Computed values

Compound & Space group & Method & Bulk modulus B_0 [GPa] \\
\hline
La8PtAu2 & C2/m & DFT-PBEsol & 46 \\
monoclinic SrAgO2 & C2/m, #12 & SevenNet-l3i5 (machine-learned potential) & 76 \\
Pt7Ag2 & P-31m & EAM (force field) & 250 \\
rhombohedral Y4Zn3Sn & R-3m, #166 & DFT-PBEsol & 68 \\
hexagonal Sr2CoCuP2 & P-6m2, #187 & DFT-PBEsol & 79 \\
orthorhombic MgV5Ru6 & Immm, #71 & DFT-PBEsol & 253 \\
monoclinic Cd3Zn3S2TeSe3 & Pm, #6 & PET-OMAD-S (machine-learned potential) & 56 \\
tetragonal Sc4SiGeO10 & I-4m2, #119 & rigid-ion Morse (force field) & 181 \\